Calculated properties

a-Ga2O3, O atom (bonded to 3 Ga at 1.86 to 1.95 Å), quenched, defect-free, sample ID 5 / r2SCAN (remark: such values missed their lab check; a learned potential made the glass) / nuclear quadrupole coupling constant C_Q of ¹⁷O: 5.37 MHz / electric field gradient asymmetry parameter: 0.48
sapphire (aluminum(III) oxide), vacancy-Y pair (v_O–Y_Al), charge +1, spin 1/2, about C1 symmetry, nucleus: Al with 5 O at 1.75 to 1.97 Å, 3.83 Å from the atom with the most spin / HSE06 (remark: the isotropic part lacks core polarization) / isotropic hyperfine parameter a for ²⁷Al: 23.6 MHz / ²⁷Al anisotropic hyperfine constant b (A∥ = a + 2b): 4.86 MHz
gaseous AgC10H17N2 in the saturated vapor over solid Ag4(C10H17N2)4 (C10H17N2 has SMILES CC1(C)CC2CC(C)(C)[N-]C2=N1), molecular crystal, space group Fddd, 2 formula units per primitive cell, an ordered model of a disordered crystal / PBE0-D4//rev-vdW-DF2 (remark: the same calculation in rev-vdW-DF2 missed its lab check on differences between like compounds; melting and decomposition are ignored; this method overstates metal-organics' vapor pressures, on average over tenfold) / amount fraction at the temperature at which the equilibrium vapour pressure is 1 Torr: 1.5e-14
rutile germanium(IV) oxide (P42/mnm, #136), Ge-site Zn (Zn_Ge), charge -1, spin 1/2, about D2h symmetry, nucleus: O with 2 Ge at 1.80 Å and 1 Zn at 2.02 Å, 2.02 Å from the atom with the most spin, mean of 2 alike / PBEsol on HSE06 geometries (remark: not a gapped ground state in this method) / a_iso(¹⁷O): 2.96 MHz / ¹⁷O anisotropic HFCC A_aniso (A∥ = A_iso + 2A_aniso): -0.83 MHz / ¹⁷O quadrupole coupling constant: 6.75 MHz / Voronoi atomic spin population ρ: 0.004 electrons
cyclo[CH2CH2CH2CH2CH2CH2]* on Si/Ti-terminated Ti5Si3(0001) / optB88-vdW//rev-vdW-DF2 (remark: the same calculation in rev-vdW-DF2 missed its lab check on binding energies; the program warned about an electronic state) / G_ads (harmonic), 10 Pa, 200 °C: 0.33 eV / G_ads (harmonic), 10 Pa, 300 °C: 0.56 eV / G_ads (harmonic), 10 Pa, 400 °C: 0.78 eV
amorphous indium gallium oxide with an atomic In:Ga ratio of 1:5, O atom (bonded to 1 In and 2 Ga; 2.37 Å from the defect) at an O vacancy holding one H (charge +1; as H on metal; the missing O was bonded to 3 Ga; nearest metals Ga at 1.5 Å, Ga at 1.9 Å, Ga at 3.4 Å, Ga at 3.6 Å and Ga at 3.6 Å) / r2SCAN (remark: such values missed their lab check; a learned potential made the glass; includes a lasting rearrangement of the glass) / nuclear quadrupole coupling constant C_Q of ¹⁷O: 4.26 MHz / electric field gradient asymmetry parameter: 0.70
C dangling bond (backed by three C) near the SiO2/diamond(111) interface, 0.7 Å into the diamond from interface 1, total charge 0, reaction: C• + HF → C-F + H / HSE06 + transition-state theory with a kT/h prefactor (remark: one path at one site in one model; not checked against measurements) / log10 kf (kf in s⁻¹, ZPE-corrected) at 125 °C: -25.0 / log10 kf (kf in s⁻¹, ZPE-corrected) at 400 °C: -9.3 / log10(k_reverse [s⁻¹]) at 125 °C, incl. ZPE: -0.6 / log10(k_reverse [s⁻¹]) at 400 °C, incl. ZPE: 5.2
AlI3(ads) → AlI2(ads) + I(ads) over I-precovered (4.9 per nm²) Al/Ir-terminated IrAl(110), cell cross-section 1.02 nm^2 / harmonic transition-state theory on optB88-vdW//rev-vdW-DF2 (remark: the same calculation in rev-vdW-DF2 missed its lab check on clean surfaces' barriers; any barrier to entering the layer is left out; may be too fast, as any rise to the separated fragments isn't counted) / log10 of the reactive sticking probability at 300 °C, assuming no blocking by the layer: -1.1
acid hydrolysis of the Si–N bond in the silicon nitride cluster model Si(NH2)3-NH2 by H3O⁺ in aqueous solution, cluster-continuum, 1 added explicit waters, etchant at 1 M, addition–elimination via an adduct / LC-ωPBE-D3(BJ)/SMD//B3LYP-D4 (remark: this method missed its lab check; with so few waters the barrier may be far off; ωB97M-V's Si-N barriers are far below those from measured etch rates) / maximum Gibbs energy rise from the reactants or any minimum to a later transition state at 25 °C: 38.4 kJ/mol / log10 of the Eyring rate constant per bond (s⁻¹) at 25 °C and 1 M etchant: 6.1
bare Ir(111), reaction Cu(acac)2 → Cu(acac)* + acac* (dissociative adsorption), 1.02 nm² cell / rev-vdW-DF2//r2SCAN+rVV10 (remark: r2SCAN+rVV10 missed its lab check on barriers; a higher saddle may lie on the way; a lower path may exist; crowded by its periodic images; the saddle covers only a later part of the step) / activation energy from the adsorbed state: 0.46 eV / max(Ej − Ei) over all states i and later states j of the reaction path: 0.46 eV
F adsorbed on clean GaAs(110), coverage 3.0 nm⁻², 1.35 nm^2 surface supercell / rev-vdW-DF2//r2SCAN+rVV10 (remark: a rebuilt layer, which a real surface needn't reach; r2SCAN+rVV10 missed its lab check on level shifts) / change in the vacuum level from the unmodified surface, with potentials aligned deep in the slab: 0.91 eV
Zr_Mo–H_ad complex in free-standing monolayer 2H-MoTe2 / HSE06 (remark: the same atoms are lower as another defect; a lower bound, as the guest's own compounds aren't counted; not checked against measurements) / E_form (neutral, Mo-rich, Zr ref. hcp Zr, H ref. H2 gas): -0.60 eV / E_form (neutral, Te-rich, Zr ref. hcp Zr, H ref. H2 gas): -1.60 eV
hydroxylated α-cristobalite SiO2(101) (single silanols, 4.9 OH/nm²), gain peak (mostly the antisymmetric C-H stretch of CH3 bonded to N) in the infrared difference spectrum (after less before, reacting groups only, field normal to the surface, 20 cm-1 line width) of the step O-SiMe3* + SiH(NMe2)3 → O-SiH(NMe2)2* + SiMe3(NMe2) (earlier: SiMe3(NMe2) binds at O-H and loses NMe2 as HNMe2), supercell cross-section 1.6 nm² / r2SCAN+rVV10 (remark: not checked against measurements; the product may have lower forms) / IR intensity increase ΔI per cell, as one line of the same peak height: 47 km/mol
reaction Zr(N(CH3)2)3Cp(g) + 4 SiH3Cl(g) → ZrSi2(s) + CpH(g) + 3 CH3NCH2(g) + 2 SiCl2(g) + 7 H2(g) / RPBE//rev-vdW-DF2 (remark: this method missed its lab check, putting depositions too far uphill) / reaction energy (electronic): 5.71 eV / free energy change of the reaction at 200 °C, 1 bar of each gas: -0.02 eV / free energy change of the reaction at 300 °C, 1 bar of each gas: -1.05 eV / free energy change of the reaction at 400 °C, 1 bar of each gas: -2.10 eV
Ta(CH3)(OH)2Cl2 + H2O → Ta(OH)3Cl2 + CH4 protolysis transition state in the gas phase, along the singlet reaction coordinate / ωB97X-D3(BJ) / imaginary frequency magnitude: 1321 cm^-1 / Ta–H bond length (additional bond between the reactants): 2.05 Å / MBO(Ta–H) for the additional bond between reactants 1 and 2: 0.13 / net Hirshfeld charge on the first reactant moiety: 0.01 e
Ru(Me-amd)2 adsorbed on Al/Ru-terminated RuAl(110), Me-amd: N,N'-dimethylacetamidinate / rev-vdW-DF2 (remark: this method missed its lab check) / formation energy referenced to solid Ru and gas-phase CH4, NH3 and H2: 6.40 eV
slab of Si(110) whose top-layer atoms are each capped with one H, etch step (*Si)(*SiH)Si(OH)2 + H2O(g) → (*SiH)Si(OH)3 + *SiH (H2O breaking the Si-Si back bond; once the site has reacted with 1 H2O), supercell cross-section 1.25 nm² / transition-state theory on HSE06-D3(BJ)//r2SCAN+rVV10 with a ωB97M-V cluster correction (remark: r2SCAN+rVV10 missed its lab check on barriers) / common logarithm of the rate in s⁻¹ per empty site for crossing the barrier from the gas at 1 Torr and 25 °C: -9.7 / common logarithm of the rate in s⁻¹ per empty site for crossing the barrier from the gas at 1 Torr and 250 °C: -4.3 / common logarithm of the rate in s⁻¹ per empty site for crossing the barrier from the gas at 1 Torr and 600 °C: -1.3 / log₁₀ of the surface reaction rate constant k (s⁻¹) from the adsorbed state at 25 °C: -6.1 / log₁₀ of the surface reaction rate constant k (s⁻¹) from the adsorbed state at 250 °C: 2.0 / log₁₀ of the surface reaction rate constant k (s⁻¹) from the adsorbed state at 600 °C: 6.4
adsorbed tungsten cluster of 5 atoms on clean α-MoO3(010), lowest-energy geometry found, no chemical reaction with the support / PBEsol (remark: the same calculation in r2SCAN+rVV10 missed its lab check; may include a change of the surface itself; an atom lies within the surface; includes a change of depth between the clusters; a much lower form may have been missed; rests on an intact structure that is metastable against reacting with the surface) / ΔE of fission into supported clusters of size 3 and 2: -0.50 eV
wurtzite aluminium nitride, Al-site Ag (Ag_Al), charge -1, spin 1/2, about C3v symmetry, nucleus: N with 4 Al at 1.91 Å, 5.19 Å from the atom with the most spin / r2SCAN on HSE06 geometries / quadrupolar coupling constant CQ for nitrogen-14: 0.21 MHz / Voronoi atomic spin population ρ: 0.030 electrons
clean p(2×2)-reconstructed Ge(100) surface with asymmetric dimers, gain peak (mostly the rock of CH3 bonded to N; the higher in wavenumber of 2 such) in the infrared difference spectrum (after less before, reacting groups only, field normal to the surface, 20 cm-1 line width) of the step Hf(NEtMe)4 → Hf(NEtMe)3* + NEtMe*, supercell cross-section 1.3 nm² / r2SCAN+rVV10 (remark: not checked against measurements; the product may have lower forms) / IR intensity increase ΔI per cell, as one line of the same peak height: 33 km/mol
splitting of surface-bound Si2H6 into 2 surface-bound SiH3 fragments on ruthenium(0001) with a pre-existing chlorine coverage of 5.9 atoms per nm², cell cross-section 1.02 nm^2 / optB88-vdW//rev-vdW-DF2 (remark: the same calculation in rev-vdW-DF2 missed its lab check on clean surfaces' barriers; the barrier may be too low, as DFT didn't follow the whole path) / reverse activation barrier from the separately adsorbed products: 1.25 eV / energy of the activated complex relative to the reactant in the gas phase: -2.11 eV
monoclinic hafnium(IV) oxide, Ti-S pair (Ti_Hf–S_O), charge +1, spin 1/2, on the O site with 3 Hf at a mean 2.08 Å, about C1 symmetry, nucleus: O with 3 Hf at 2.07 to 2.13 Å, 3.05 Å from the atom with the most spin / HSE06 (remark: this charge is never the stable one) / p-orbital spin population in the atom's PAW sphere: 0.018 electrons
gas-phase dissociative electron attachment e⁻ + Ge(NH2)(dmamp) → Ge(dmamp)⁻ (rearranged) + NH2, dmamp: 1-dimethylamino-2-methyl-2-propoxo / ωB97M-V//ωB97X-D3(BJ) (remark: not checked against measurements) / thermochemical threshold Eth(0 K): 3.39 eV
orthorhombic intermetallic HfAu3 (Pmmn, #59), a < b setting / RPBE + Boltzmann transport (remark: the same calculation in r2SCAN missed its lab check) / electron-phonon resistivity at 295 K along [100]: 24.3 μΩ cm / phonon-limited electrical resistivity along b at 295 K: 15.7 μΩ cm / electron-phonon resistivity at 295 K along [001]: 36.3 μΩ cm / direction-averaged phonon-limited resistivity at 295 K: 22.7 μΩ cm
near-interfacial V_O in an amorphous La2O3/HfO2 bilayer, both layers amorphous, 3.5 Å from interface 1 in a-La2O3, coordinated by 4 La / HSE06 (remark: one site in one model; this method missed its lab check) / isotropic part of the 139La hyperfine tensor at the atom with the largest spin, charge state -1: 302.4 MHz
nickel disilicide, large two-dimensional adatom island on the (111) face, fluorite structure, unreconstructed, 0 K Wulff shape from the A step (close-packed, square microfacet), the B step (close-packed, triangular microfacet) and the open step along [11-2] / r2SCAN+rVV10 on rescaled PBEsol geometries (remark: this method missed its lab check; not converged with the slab's thickness or the k-mesh) / island aspect ratio (maximum width/minimum width): 1.15 / ratio of total A-step length to island perimeter, LA/L_tot: 0.0 % / fraction of the island perimeter occupied by B steps: 97 % / fraction of the island perimeter made up of open steps along [11-2]: 3 %
vacancy-compensated N-doped Hf0.5Zr0.5O2 (monoclinic, P21/c) with 3.12% N on anion sites and 1.56% vacancies on O sites, on a (001) polar-phase template at -2% epitaxial strain, in its own energetically favored orientation, one Hf16Zr16O61N2 quasirandom configuration / PBEsol (remark: not checked against measurements) / mean static dielectric constant at fixed strain: 18.4 / strain-clamped static relative permittivity normal to the film, longest cell axis out of plane and unique twofold axis in plane: 16.1 / ⟨ε∞⟩: 5.25 / ε_min^S (static, smallest principal value): 15.8 / intermediate principal clamped static permittivity ε^S: 19.4 / highest principal component of the static clamped-strain permittivity: 20.0
amorphous gallium zinc oxide with an atomic Ga:Zn ratio of 5:1, O atom (neighbours Ga at 1.82 Å (which has 5 O), Zn at 1.89 Å (4 O), Zn at 1.99 Å (3 O); 2.48 Å from the defect) at an O vacancy (charge 0; the missing O was bonded to 2 Ga and 2 Zn; nearest metals Zn at 1.6 Å, Ga at 1.6 Å, Zn at 2.2 Å, Ga at 2.3 Å and Ga at 3.2 Å), 1 eV broadening applied, energy calibrant: measured ZnO peak / LAK with a full core hole on r2SCAN geometries (remark: such values missed their lab check; a learned potential made the glass) / oxygen K-edge photoabsorption onset (defined by σ reaching 0.25 Mb): 532.11 eV / intensity-weighted mean energy of the O K-edge absorption (528–548 eV): 538.69 eV / E_peak (O K-edge XAS, peak 1 of 2): 536.0 eV / energy of the 2nd of 2 peaks in the O K-edge XANES: 542.0 eV
Y,Cl-codoped polar orthorhombic ZrO2 (Pca2₁) with Y on 3.12% of cation sites and Cl on 1.56% of anion sites, zero stress, one Zr31YO63Cl SQS supercell, coherent switching path through the t-phase / HSE06 on r2SCAN+rVV10 geometries / computed E_gap (at the transition state): 5.57 eV
indium adatom on rhodium (100) / r2SCAN+rVV10 (remark: this method missed its lab check on metal adatoms; the program warned about an electronic state) / E_ads (vs. isolated atom, negative = bound): -4.296 eV
cubic metallic silver (Fm-3m, #225), substitutional Ca atom (Ca_Ag) / PBEsol on r2SCAN geometries (remark: not checked against measurements) / Ca defect formation energy (reference: elemental bulk Ca): -0.68 eV
reaction SiOCH(CH3)2* → CH3CH(CH3)O* + Si* on Si/Ti-terminated C54-TiSi2(131) (axes a < b < c) / rev-vdW-DF2 (remark: not checked against measurements) / reaction energy at infinite separation of the adsorbed species: -0.45 eV